Simulation summary

- Ru3Si (P4/mmm), (102) surface, slab: large: BEEF-vdW, on RPBE's structures adsorption energy of H2O by BEEF-vdW -0.37 eV, adsorption energy of NH3 by BEEF-vdW -0.85 eV, adsorption energy of H2O less that of NH3 by BEEF-vdW 0.49 eV
- Ag8In2Sn (C2/m), (51-1) surface, slab: large: BEEF-vdW, on RPBE's structures (remark: relaxed again to a volume 8% larger than its try's) adsorption energy of H2O by BEEF-vdW -0.15 eV, adsorption energy of NH3 by BEEF-vdW -0.29 eV, adsorption energy of H2O less that of NH3 by BEEF-vdW 0.137 eV